crystal; symmetry; system; method; remark; result
zinc-blende GaP; F-43m; Mg on Ga's site next to N on P's site, charge -1, atom: Mg with 1 N at 2.11 Å and 3 P at 2.52 Å, part of the defect; PBEsol ΔSCF on r²SCAN geometries; "such values missed their lab check, which had only other elements; one k-point can split like atoms by about 0.3 eV; the frozen core may make Mg's shifts 10 to 20% too large"; Mg 2p core-level binding energy shift relative to substitutional Mg on the Ga site in charge state -1 0.52 eV
BN; F-43m; H_i–Mg_B complex, charge -2, atom: Mg with 1 H at 1.58 Å, 4 N at 1.81 to 1.85 Å and 1 B at 2.26 Å, part of the defect; r²SCAN ΔSCF; "such values missed their lab check, which had only other elements; the frozen core may make Mg's shifts 10 to 20% too large"; "Mg 2p core-level binding energy shift relative to substitutional Mg on the B site in charge state -1 -0.79 eV; initial-state contribution to the Mg 2p core-level shift relative to substitutional Mg on the B site in charge state -1 -0.69 eV; core-hole screening contribution to the Mg 2p binding-energy shift with respect to substitutional Mg_B with charge -1 -0.10 eV"